Calculated properties

We ran r²SCAN on MgLa₂N₂ (I4/mmm, tetragonal) and found that its phonon-limited resistivity at 300 K is 93.4 μΩ cm. We ran PBEsol on Sc3Ru2In3 (P-62m) and found that its phonon-limited resistivity at 300 K is 40.1 μΩ cm.